Compound, Symmetry, Case, Theory, Remark, Average electron effective mass [mₑ], measured
Sr2CN2F2, P-3m1, -, r²SCAN, -, 0.61, -
CdAl4Sb4Se, R3m, +1.2% uniaxial strain along [11-20], LDA, -, 0.09, -
3R-MoSe2, -, +2% uniaxial strain along [0001], HLE17, doubtful, 0.78, MoSe2 (P63/mmc): electron mass 0.8 m_e (monolayer)
La2Hf2SiO9, C2/m, on the lattice of La2Ti2SiO9, r²SCAN, -, 1.19, -